Within DFT (r2SCAN), tetragonal NaMnAs (space group No. 129) (temp. 600 K) is found to have a lattice thermal conductivity within one 100 nm grain (a) of 2.2 W/(m K), a lattice thermal conductivity within one 100 nm grain (b) of 2.2 W/(m K) and a lattice thermal conductivity within one 100 nm grain (c) of 0.91 W/(m K).
Within DFT (r2SCAN), monoclinic SrZnB₂O₅ (space group No. 5) (temp. 600 K) is found to have a lattice thermal conductivity within one 100 nm grain (a) of 1.9 W/(m K), a lattice thermal conductivity within one 100 nm grain (b) of 1.4 W/(m K) and a lattice thermal conductivity within one 100 nm grain (c) of 1.1 W/(m K).
Within DFT (r2SCAN), BiCdS2Br (space group C2/m) (at 300 K) is found to have a lattice thermal conductivity within one 100 nm grain (a) of 0.63 W/(m K), a lattice thermal conductivity within one 100 nm grain (b) of 1.3 W/(m K) and a lattice thermal conductivity within one 100 nm grain (c) of 0.53 W/(m K).
Within DFT (r2SCAN), tetragonal LuBi₂O₄Br (space group No. 123) (temp. 600 K) is found to have a lattice thermal conductivity within one 100 nm grain (a) of 3.4 W/(m K), a lattice thermal conductivity within one 100 nm grain (b) of 3.4 W/(m K) and a lattice thermal conductivity within one 100 nm grain (c) of 0.58 W/(m K).
Within DFT (r2SCAN), AlSiO3(OH) (space group P21/c) (at 600 K) is found to have a lattice thermal conductivity within one 100 nm grain (a) of 5.4 W/(m K), a lattice thermal conductivity within one 100 nm grain (b) of 5.1 W/(m K) and a lattice thermal conductivity within one 100 nm grain (c) of 8.4 W/(m K).
Within DFT (r2SCAN), trigonal BaMgO₂ (space group No. 152) (temp. 600 K) is found to have a lattice thermal conductivity within one 100 nm grain (a) of 1.8 W/(m K), a lattice thermal conductivity within one 100 nm grain (b) of 1.8 W/(m K) and a lattice thermal conductivity within one 100 nm grain (c) of 1.9 W/(m K).
Within r2SCAN+U, Ni3Cr2O8 (space group C2221) (at 600 K) is found to have a lattice thermal conductivity within one 100 nm grain (a) of 3.8 W/(m K), a lattice thermal conductivity within one 100 nm grain (b) of 3.0 W/(m K) and a lattice thermal conductivity within one 100 nm grain (c) of 4.1 W/(m K).
Ga2TeSeS (space group Cc) (at 300 K) was studied in r2SCAN+rVV10, where its lattice thermal conductivity within one 100 nm grain (a) equals 1.6 W/(m K), its lattice thermal conductivity within one 100 nm grain (b) equals 1.2 W/(m K) and its lattice thermal conductivity within one 100 nm grain (c) equals 2.0 W/(m K).
Within DFT (r2SCAN), tetragonal Nb₄Co₅Bi₅ (space group No. 82) (temp. 600 K) is found to have a lattice thermal conductivity within one 100 nm grain (a) of 2.2 W/(m K), a lattice thermal conductivity within one 100 nm grain (b) of 2.2 W/(m K) and a lattice thermal conductivity within one 100 nm grain (c) of 2.7 W/(m K).
orthorhombic GdCuO₃ (space group No. 62) (temp. 600 K) was studied in DFT (r2SCAN), where its lattice thermal conductivity within one 100 nm grain (a) equals 2.2 W/(m K), its lattice thermal conductivity within one 100 nm grain (b) equals 5.2 W/(m K) and its lattice thermal conductivity within one 100 nm grain (c) equals 2.9 W/(m K).
Within DFT (r2SCAN), rhombohedral Ba₃ScIrO₆ (space group No. 167) (temp. 600 K) is found to have a lattice thermal conductivity within one 100 nm grain (a) of 2.0 W/(m K), a lattice thermal conductivity within one 100 nm grain (b) of 2.0 W/(m K) and a lattice thermal conductivity within one 100 nm grain (c) of 4.0 W/(m K).
Within DFT (r2SCAN), trigonal Zn₅SeS₄ (space group No. 156) (temp. 600 K) is found to have a lattice thermal conductivity within one 100 nm grain (a) of 4.6 W/(m K), a lattice thermal conductivity within one 100 nm grain (b) of 4.6 W/(m K) and a lattice thermal conductivity within one 100 nm grain (c) of 2.7 W/(m K).
Within r2SCAN+rVV10, orthorhombic Sr₂MgSbAs (space group No. 36) (temp. 600 K) is found to have a lattice thermal conductivity within one 100 nm grain (a) of 1.5 W/(m K), a lattice thermal conductivity within one 100 nm grain (b) of 0.77 W/(m K) and a lattice thermal conductivity within one 100 nm grain (c) of 1.1 W/(m K).
Within r2SCAN+rVV10, orthorhombic Ga₂Se₂S (space group No. 44) (temp. 300 K) is found to have a lattice thermal conductivity within one 100 nm grain (a) of 9.8 W/(m K), a lattice thermal conductivity within one 100 nm grain (b) of 4.0 W/(m K) and a lattice thermal conductivity within one 100 nm grain (c) of 3.7 W/(m K).
Within DFT (r2SCAN), monoclinic Sr₅CaO₆ (space group No. 12) (temp. 600 K) is found to have a lattice thermal conductivity within one 100 nm grain (a) of 2.3 W/(m K), a lattice thermal conductivity within one 100 nm grain (b) of 2.3 W/(m K) and a lattice thermal conductivity within one 100 nm grain (c) of 2.3 W/(m K).
orthorhombic Sr₂ZrO₄ (space group No. 55) (temp. 600 K) was studied in DFT (r2SCAN), where its lattice thermal conductivity within one 100 nm grain (a) equals 2.2 W/(m K), its lattice thermal conductivity within one 100 nm grain (b) equals 2.1 W/(m K) and its lattice thermal conductivity within one 100 nm grain (c) equals 3.9 W/(m K).
Within r2SCAN+rVV10, trigonal Zr₅Te₆ (space group No. 164) (temp. 600 K) (remark: metallic, and in good metals electrons carry most of the heat; the lattice part leaves out scattering by electrons, so may be too high) is found to have a lattice thermal conductivity within one 100 nm grain (a) of 0.57 W/(m K), a lattice thermal conductivity within one 100 nm grain (b) of 0.57 W/(m K) and a lattice thermal conductivity within one 100 nm grain (c) of 0.99 W/(m K).
Within r2SCAN+rVV10, monoclinic WTeSe (space group No. 12) (temp. 300 K) (remark: metallic, and in good metals electrons carry most of the heat; the lattice part leaves out scattering by electrons, so may be too high) is found to have a lattice thermal conductivity within one 100 nm grain (a) of 2.0 W/(m K), a lattice thermal conductivity within one 100 nm grain (b) of 6.6 W/(m K) and a lattice thermal conductivity within one 100 nm grain (c) of 9.6 W/(m K).
Within DFT (r2SCAN), monoclinic YBiO₃ (space group No. 15) (temp. 600 K) is found to have a lattice thermal conductivity within one 100 nm grain (a) of 1.3 W/(m K), a lattice thermal conductivity within one 100 nm grain (b) of 1.1 W/(m K) and a lattice thermal conductivity within one 100 nm grain (c) of 1.2 W/(m K).
Within DFT (r2SCAN), monoclinic LaSbO₄ (space group No. 15) (temp. 300 K) is found to have a lattice thermal conductivity within one 100 nm grain (a) of 5.6 W/(m K), a lattice thermal conductivity within one 100 nm grain (b) of 4.0 W/(m K) and a lattice thermal conductivity within one 100 nm grain (c) of 5.5 W/(m K).
Within DFT (r2SCAN), olivine-type NaHoGeO₄ (temp. 300 K) is found to have a lattice thermal conductivity within one 100 nm grain (a) of 2.5 W/(m K), a lattice thermal conductivity within one 100 nm grain (b) of 4.0 W/(m K) and a lattice thermal conductivity within one 100 nm grain (c) of 2.8 W/(m K).
Within r2SCAN+U, triclinic SrZnMn(PO₄)₂ (space group No. 2) (temp. 600 K) is found to have a lattice thermal conductivity within one 100 nm grain (a) of 1.4 W/(m K), a lattice thermal conductivity within one 100 nm grain (b) of 1.2 W/(m K) and a lattice thermal conductivity within one 100 nm grain (c) of 1.2 W/(m K).
Within r2SCAN+rVV10, SrCa5Se6 (space group C2/m) (at 300 K) is found to have a lattice thermal conductivity within one 100 nm grain (a) of 5.6 W/(m K), a lattice thermal conductivity within one 100 nm grain (b) of 5.0 W/(m K) and a lattice thermal conductivity within one 100 nm grain (c) of 5.7 W/(m K).
monoclinic Co₂O(PO₄) (space group No. 15) (temp. 600 K) was studied in r2SCAN+U, where its lattice thermal conductivity within one 100 nm grain (a) equals 3.5 W/(m K), its lattice thermal conductivity within one 100 nm grain (b) equals 3.2 W/(m K) and its lattice thermal conductivity within one 100 nm grain (c) equals 2.8 W/(m K).